Computed values

HISS gives a neutral Pd vacancy (site 3 of 3) in Lu3Pd4 (R-3) (28-atom cell) an electronic DOS in a window of about ±0.4 eV centered on the Fermi energy of 0.374 states/eV per atom.